First-principles data

Boltzmann equation in r2SCAN predicts that WYB4 [P6/mmm, hexagonal] (remark: without scattering by electrons; metallic, and in good metals electrons carry most of the heat; the lattice part leaves out scattering by electrons, so may be too high) has a κ_L anisotropy (max/min) at 300 K from the r²SCAN phonon BTE of 3.00, a lowest principal lattice thermal conductivity at 300 K from the phonon Boltzmann equation with r2SCAN force constants of 15.82 W/(m·K) and an isotropic average of the lattice thermal conductivity at 300 K at the r2SCAN level of 36.9 W/(m·K).
Boltzmann equation in r2SCAN predicts that Sn7GeO16 [Immm] has a κ_L anisotropy (max/min) at 300 K from the r²SCAN phonon BTE of 1.17, a lowest principal lattice thermal conductivity at 300 K from the phonon Boltzmann equation with r2SCAN force constants of 24.61 W/(m·K), a mean phonon Γ/ω at 300 K (r2SCAN BTE) of 0.86 %, an average κ_L at 300 K (BTE, r2SCAN) of 26.28 W/(m·K) and a direction-averaged κ_L (r2SCAN, 300 K, 20 nm grains) of 7.7 W/(m·K).
Boltzmann equation in r2SCAN predicts that GdZnPO [R-3m] has a κ_L anisotropy (max/min) at 300 K from the r²SCAN phonon BTE of 1.97 and a mean phonon Γ/ω (r2SCAN, 300 K) of 1.8 %.
Boltzmann equation in r2SCAN predicts that Re2WZrN6 [Ama2, orthorhombic] (remark: without scattering by electrons) has a κ_L anisotropy (max/min) at 300 K from the r²SCAN phonon BTE of 4.08, a lowest principal lattice thermal conductivity at 300 K from the phonon Boltzmann equation with r2SCAN force constants of 19.16 W/(m·K) and an isotropic average of the lattice thermal conductivity at 300 K at the r2SCAN level of 57.0 W/(m·K).